First-principles data

| Formula | Space group | System | Functional | Hydrogen adsorption energy calculated with the RPBE functional [eV] |
|---|---|---|---|---|
| cubic MgPdBi | F-43m, #216 | (110) surface plane | RPBE | 0.00 |